Simulation summary

Crystal & Space group & Functional & Average DOS within approximately ±0.2 eV of the Fermi level [states/eV per atom] & Voigt–Reuss–Hill shear modulus [GPa] & Young's modulus E in the Hill approximation [GPa] & Elastic tensor component C11 [GPa] & Elastic tensor component C12 [GPa] & Elastic tensor component C13 [GPa] \\
\hline
Sr4Ba3 & I4/mmm & DFT (PBEsol) & 1.260 & 6.02 & 15.25 & 13.19 & 9.48 & 9.83 \\